Ca6SiGeO2 (Fm-3m)
functional: HSE12s
volume: 20.9 Å³/atom

CaEuFe4Si4 (Cmmm)
functional: r2SCAN meta-GGA
remark: doubtful: it relaxed to a cell whose proportions differ from the given one's by over 8%
volume: 15.9 Å³/atom

Co3AgCu3 (Cm)
functional: EAM (force field)
volume: 12.5 Å³/atom

La2AgCu (Pmn2_1)
functional: DFT (PBEsol)
volume: 25.5 Å³/atom

Mg2Ta2O7 (P-1)
functional: HSE06 hybrid DFT
volume: 12.6 Å³/atom

Ir2PtAl3 (P4/mmm)
functional: HSE06 hybrid DFT
volume: 13.7 Å³/atom

chalcopyrite BeSiAs2
functional: GAM
volume: 19.6 Å³/atom

Ir2Co4Pt (C2)
functional: DFT (PBEsol)
remark: doubtful: it relaxed to a cell whose proportions differ from the given one's by over 8%
volume: 12.1 Å³/atom

Rb2TiBr4Cl2 (I4/mmm)
functional: PET-OMat-S+D3(BJ) (machine-learned potential)
volume: 30.5 Å³/atom

PtSnMoS6 (C2)
functional: rev-vdW-DF2
volume: 20.9 Å³/atom

RuRh2NiAl4 (Amm2)
functional: DFT (PBEsol)
volume: 12.8 Å³/atom

FeNi6 (I4/mmm)
functional: MACE-MPA-0 (machine-learned potential)
volume: 11.1 Å³/atom

CaZrV2O8 (I-4m2)
functional: HSE06 hybrid DFT
volume: 12.5 Å³/atom

ordered Mg2Hf0.75Zr0.25Pb (I4/mmm)
functional: HISS
volume: 21.6 Å³/atom

Sc3BiS6 (P2_1/m)
functional: PET-OMat-S (machine-learned potential)
volume: 21.2 Å³/atom

MnFeCo3PtNi2 (P2/m)
functional: DFT (PBEsol)
remark: doubtful: it relaxed to a cell whose proportions differ from the given one's by over 8%
volume: 11.4 Å³/atom

YScGa2O6 (P-3)
functional: MACE-MPA-0 (machine-learned potential)
volume: 12.0 Å³/atom

ordered Mg0.25Cd0.75HfBi (Amm2)
functional: PET-OMat-S (machine-learned potential)
volume: 25.3 Å³/atom

Sr3Al3Si2NbO14 (P321)
functional: r2SCAN meta-GGA
volume: 12.8 Å³/atom

RbBaBr3 (Pmmn)
functional: PBEsol+D3(BJ)
volume: 36.4 Å³/atom

YScHg4 (P-1)
functional: DFT (PBEsol)
volume: 22.2 Å³/atom

CaBiS2Cl (C2/m)
functional: r2SCAN meta-GGA
volume: 26.8 Å³/atom

Ag4Au4Sn (Imm2)
functional: vdW-DF2
volume: 21.4 Å³/atom

CsPb2F5 (I4/mmm)
functional: r2SCAN meta-GGA
volume: 19.4 Å³/atom